Computed values

Ba2LaRh [P4/nmm], (100) surface, 10.2 Å film
functional: r2SCAN
surface energy: 0.58 J/m²

Nb2O3(1 1 0) surface [C2/c, No. 15], 8.8 Å film
functional: r2SCAN+D3(BJ)-ATM
remark: doubtful: it includes the strain energy of another functional's geometry
surface energy: 2.13 J/m²

Ca4La(11-20) surface [R-3m, No. 166], 7.6 Å film
functional: HSE06
remark: doubtful: it includes the strain energy of another functional's geometry
surface energy: 0.57 J/m²

hcp Ru [P63/mmc], (10-11) surface, 10.2 Å film
functional: HSE06
remark: doubtful: it includes the strain energy of another functional's geometry
surface energy: 3.34 J/m²

Ga3AlAs4(11-20) surface [P3m1, No. 156], 4.0 Å film
functional: PBEsol
surface energy: 0.56 J/m²

BaPb3(0001) surface [R-3m, No. 166], 22.9 Å film
functional: HSE06
remark: doubtful: it includes the strain energy of another functional's geometry
surface energy: 0.36 J/m²

KCl2(0 1 0) surface [C2/m, No. 12], 6.5 Å film
functional: HSE06
surface energy: 0.27 J/m²

SbVO4(0 0 1) surface [P21/c, No. 14], 5.2 Å film
functional: SevenNet-0 (machine-learned potential)
remark: not the ground state
surface energy: 0.81 J/m²

Ti2RhSi2(1 0 0) surface [P4/mbm, No. 127], 12.2 Å film
functional: LDA
remark: doubtful: it includes the strain energy of another functional's geometry
surface energy: 2.61 J/m²

BaMgAu2Ga(1 0 0) surface [I-4m2, No. 119], 4.4 Å film
functional: r2SCAN
surface energy: 0.77 J/m²

Nb [Fd-3m], (111) surface, 15.4 Å film
functional: PBEsol
surface energy: 2.63 J/m²
observed: Nb (Im-3m): mean surface energy 2.1 J/m² (high temperature, printed temperature unit doubtful)

TiVO4(0 0 1) surface [C2/m, No. 12], 12.3 Å film
functional: PBEsol
surface energy: 0.63 J/m²

CoAl(11-20) surface [P3m1, No. 156], 8.0 Å film
functional: HSE03
remark: doubtful: it includes the strain energy of another functional's geometry
surface energy: 1.59 J/m²

Rb2LaOsO6(1 1 0) surface [Fm-3m, No. 225], 12.1 Å film
functional: HSE06
remark: doubtful: it includes the strain energy of another functional's geometry
surface energy: 0.71 J/m²

BaZnTiSe4(1 0 0) surface [P4/nbm, No. 125], 8.1 Å film
functional: r2SCAN+D3(BJ)
surface energy: 0.33 J/m²

Pb3Sn2S2Te3(0 1 0) surface [Cm, No. 8], 8.7 Å film
functional: LDA
remark: doubtful: it includes the strain energy of another functional's geometry
surface energy: 0.38 J/m²

Co2PtNiAl2(1 1 0) surface [P4mm, No. 99], 3.9 Å film
functional: r2SCAN
surface energy: 1.93 J/m²

Fe3Co2Ni(11-20) surface [P3m1, No. 156], 4.9 Å film
functional: r2SCAN
remark: not the ground state
surface energy: 2.38 J/m²

CaCuAs [P-6m2], (11-20) surface, 4.1 Å film
functional: r2SCAN
surface energy: 1.04 J/m²

Co3Si(1 1 0) surface [Cmcm, No. 63], 14.2 Å film
functional: CHGNet 0.3.0 (machine-learned potential)
surface energy: 1.35 J/m²

Ni2Ge3O8(1 1 0) surface [C2/m, No. 12], 9.8 Å film
functional: CHGNet 0.3.0 (machine-learned potential)
surface energy: 0.85 J/m²

Ti6VRh5(0 1 0) surface [Cmmm, No. 65], 12.9 Å film
functional: r2SCAN+SOC
remark: doubtful: it includes the strain energy of another functional's geometry
surface energy: 1.97 J/m²

MgRuCoSi(1 1 0) surface [F-43m, No. 216], 12.3 Å film
functional: vdW-DF-cx
remark: doubtful: it includes the strain energy of another functional's geometry
surface energy: 2.12 J/m²

MgCoGe(1 0 0) surface [P4/nmm, No. 129], 17.3 Å film
functional: SCAN+rVV10
remark: doubtful: it includes the strain energy of another functional's geometry
surface energy: 1.75 J/m²